Calculated properties

Task: estimate the GGA-PBEsol result for LiSr2AgP2 (P-6m2).
Answer: C13 28.31 GPa, C33 76.80 GPa, C44 37.32 GPa, ν (Hill average) 0.213, longitudinal wave velocity of the polycrystalline aggregate 4.971 km/s and shear sound speed (polycrystalline) 3.001 km/s

Q: What does PBE0 give for Rb2SrMgBi2 (P-4m2)?
A: The theoretical Eg is 1.58 eV.